crystal; case; method; remark; molecular adsorption energy (negative if bound) [eV]
a-HfO2 (6.7 OH/nm²) bearing O-Ru(EtCp)* formed by O-H* + Ru(EtCp)(NC4H4) → O-Ru(EtCp)* + C4H4NH; H2 adsorbed, in-plane cell area 1.19 nm²; HSE06-D3(BJ)//r2SCAN+rVV10; "not checked against measurements; one patch of a glass that a learned potential made"; -0.15
clean (0001) facet of Ru; "bis(ethylcyclopentadienyl)ruthenium adsorbed on a full inhibitor layer of 1-octanethiol (bound by OctSH → C8H17S* + ½ H2; 5.7 per nm²), in-plane cell area 1.57 nm²"; r2SCAN+rVV10; not checked against measurements; -0.45
wz-CoO(0001) with 5.7 bridging OH nm⁻², as a model of the native oxide on cobalt; "MoCl5 adsorbed on a full inhibitor layer of butylphosphonic acid (bound by BuPO3H2 → PC4H10O3* + H*; 2.8 per nm²), less one molecule per cell,, in-plane cell area 1.40 nm²"; rev-vdW-DF2//r2SCAN+rVV10; "not checked against measurements; includes a rearrangement of the surface; its electronic state is in doubt; this method nearly closes the oxide's gap"; -1.65
bare Mo(110); "MoO2Cl2 adsorbed on a full inhibitor layer of (dimethylamino)dimethyl(octyl)silane (bound by SiMe2(nOct)(NMe2) → SiC12H28N* + ½ H2; 2.6 per nm²), less one molecule per cell,, 1.54 nm² cell"; rev-vdW-DF2//r2SCAN+rVV10; "not checked against measurements; it binds more strongly between the inhibitors; the adsorbed precursor is ionized, so this holds only at about one per cell"; -1.06
clean (111) facet of Cu; "trihydrido(trimethylamine)aluminium adsorbed on a full inhibitor layer of butanethiol (bound by BuSH → C4H9S* + ½ H2; 6.1 per nm²), in-plane cell area 1.48 nm²"; r2SCAN+rVV10; not checked against measurements; -0.25
amorphous SiO2 with 4.1 OH per 100 Å² of surface; "tricarbonyl(trimethylenemethane)ruthenium adsorbed on a full inhibitor layer of (dimethylamino)dimethyl(octyl)silane (bound by SiMe2(nOct)(NMe2) + H* → SiC10H23* + C2H7N; 2.8 per nm²), less one molecule per cell,, in-plane cell area 1.45 nm²"; HSE06-D3(BJ)//r2SCAN+rVV10; "not checked against measurements; one patch of a glass that a learned potential made; the reference layer relaxed to a lower form; the slab has a lower form"; -0.66
bare Pt(111); bis(2,4-dimethylpentadienyl)ruthenium adsorbed, 1.07 nm² cell; RPBE//r2SCAN+rVV10; "not checked against measurements; its electronic state is in doubt; the adsorbed molecule has a nearly broken bond"; 0.88
clean TiN(100); "bis(1-dimethylamino-2-propoxo)copper adsorbed on a full inhibitor layer of aniline (bound by aniline → C6H6N* + ½ H2; 4.5 per nm²), less one molecule per cell,, in-plane cell area 1.78 nm²"; rev-vdW-DF2//r2SCAN+rVV10; "not checked against measurements; its electronic state is in doubt"; -0.76
clean (110) facet of W; "NH3 adsorbed on a full inhibitor layer of butanethiol (bound by BuSH → C4H9S* + ½ H2; 6.1 per nm²), in-plane cell area 1.48 nm²"; r2SCAN+rVV10; "this method missed its lab check on layers' densities and losses; includes a rearrangement of the surface"; -0.16
amorphous Ta2O5 with 4.7 OH per nm²; "tricarbonyl(trimethylenemethane)ruthenium adsorbed on a full inhibitor layer of butylphosphonic acid (bound by BuPO3H2 + OH* → PC4H10O3* + H2O; 4.7 per nm²), less one molecule per cell,, 1.27 nm² cell"; HSE06-D3(BJ)//r2SCAN+rVV10; "not checked against measurements; one patch of a glass that a learned potential made; the reference layer relaxed to a lower form; the slab has a lower form"; -0.65
unpassivated a-Al2O3 slab without adsorbates; bis(cyclopentadienyl)ruthenium adsorbed, in-plane cell area 1.11 nm²; HSE06-D3(BJ)//r2SCAN+rVV10; "not checked against measurements; includes a rearrangement of the surface; one patch of a glass that a learned potential made"; -1.28
β-Si3N4(0001) surface terminated with 6.0 Si-H and 6.0 NH groups per nm²; MoF6 adsorbed, in-plane cell area 1.50 nm²; rev-vdW-DF2//r2SCAN+rVV10; "not checked against measurements; includes a rearrangement of the surface; the adsorbed molecule has a nearly broken bond"; -1.17
Cu2O(100) with 5.6 bridging OH per nm² (a model of copper's native oxide), carrying the product of O-H* + MoO2(acac)2 → O-MoO2(acac)* + Hacac; H2 adsorbed, in-plane cell area 1.43 nm²; rev-vdW-DF2//r2SCAN+rVV10; "not checked against measurements; the precursor's own reaction is doubtful"; -0.09
bare Ir(111); tetrakis(dimethylamido)hafnium adsorbed, 1.02 nm² cell; rev-vdW-DF2//r2SCAN+rVV10; this method missed its lab check on desorption; -3.38
OH-terminated a-MoO3 (4.1 OH/nm²) as a model for molybdenum native oxide; "H2 adsorbed on a full inhibitor layer of ethanol (bound by EtOH + OH* → C2H5O* + H2O; 3.4 per nm²), in-plane cell area 1.46 nm²"; ωB97M-V//r2SCAN+rVV10; "r2SCAN+rVV10 missed its lab check on layers' densities and losses; one patch of a glass that a learned potential made"; -0.18
clean (0001) facet of Co; bis(cyclopentadienyl)dimethylhafnium adsorbed, in-plane cell area 0.84 nm²; r2SCAN+rVV10; -; -1.33
uncovered cubic TaN(100) in a distorted form; pentakis(dimethylamido)tantalum adsorbed, in-plane cell area 1.54 nm²; RPBE//r2SCAN+rVV10; "not checked against measurements; its electronic state is in doubt; the adsorbed molecule has a nearly broken bond; the ideal slab's distortion is peculiar to this cell"; 1.14
hydroxylated monoclinic ZrO2(-111) facet bearing 4.5 bridging OH groups per square nanometer; "H2 adsorbed on a full inhibitor layer of ethanol (bound by EtOH + OH* → C2H5O* + H2O; 4.5 per nm²), in-plane cell area 1.33 nm²"; rev-vdW-DF2//r2SCAN+rVV10; r2SCAN+rVV10 missed its lab check on layers' densities and losses; -0.10
clean (111) facet of Rh; "MoCl5 adsorbed on a full inhibitor layer of (dimethylamino)trimethylsilane (bound by SiMe3(NMe2) → SiC5H14N* + ½ H2; 2.0 per nm²), in-plane cell area 0.99 nm²"; rev-vdW-DF2//r2SCAN+rVV10; "not checked against measurements; its electronic state is in doubt; r2SCAN+rVV10's magnetism here may be an artefact; the inhibitors move aside, over an unknown barrier"; -3.49
Si(100)-(2×1), with one H on each dimer atom, carrying the product of Si-H* + RuCp2 → Si-Ru(C5H5)* + CpH; H2 adsorbed, 1.18 nm² cell; r2SCAN+rVV10; not checked against measurements; -0.03
fully H-covered 4H-SiC(0001) with one adatom on each top Si site; tricarbonyl(2,3-dimethylbutadiene)ruthenium adsorbed, in-plane cell area 0.98 nm²; HSE06-D3(BJ)//r2SCAN+rVV10; "not checked against measurements; on the hexagonally stacked one of this polytype's two terraces"; -0.58
bare W2N(001) (tetragonal, β-Mo2N-type); tricarbonyl(trimethylenemethane)ruthenium adsorbed, in-plane cell area 1.46 nm²; r2SCAN+rVV10; "not checked against measurements; the adsorbed molecule has a nearly broken bond; the slab has a lower form"; -5.27